Calculated properties

Hg2Cd3S4Se in R3m by optB86b-vdW (remark: doubtful: it includes the strain energy of another functional's geometry) => formation energy -0.47 eV/atom